Calculated properties

Formula	Space group	System	Functional	Computed band gap [eV]	measured
Mg₄SSe₃	Amm2	+3.6% biaxial strain in the (001) plane, other dimensions held	vdW-DF-cx	2.5	-
SnTiCl₆	Fm3̄m	-	HSE06	2.5	-
URh₂Ge₂	I4/mmm	+1.6% uniaxial strain along [100]	HSE06	0.0	unstrained URh2Ge2 (phase not stated): band gap = 0 eV (a metal, no gap)
Cu₂AlBS₄	C2	-	HSE06	3.1	-
Nb₄W₅	I4/mmm	+3.6% uniaxial strain along [110], other dimensions held	PBEsol+DMFT	0.0	-
Ti12Cu3Ni	I4/mmm	+2% uniaxial strain along [110]	SCAN+rVV10	0.0	-
W₃S₂	I4/mmm	on the lattice of Nb3S2	HSE06	0.0	-
YNaO₂	P6₃/mmc	on the lattice of YAgO2	LDA	2.0	-
Rb₂CuAgHfTe₄	C222	at 2 GPa	N12	1.4	-
PbZn₄S₃Se₂	R3m	-	CAM-B3LYP	3.9	-
AgBiTe₂	R3̄m	started as P-3m1	MS2	0.0	AgBiTe2 (rocksalt (B1), Fm-3m): band gap = 0.3 eV
CS₂	Cmce	at 4 GPa	HSE06+D3	3.2	-
ZrTiSnS6	R3	+2% biaxial strain in the (0001) plane, other dimensions held	rev-vdW-DF2	0.2	-
PtS₂	R3̄m	at 2 GPa	evGW0@PBEsol	1.9	PtS2 (P-3m1) at ambient pressure: band gap = 0.95 eV
V2MoTe6	C2/m	-	rVV10	0.0	-
ScTiHf₂Pd₁₂	I4/mmm	-1.5% uniaxial strain along [100], other dimensions held	HSE06	0.0	-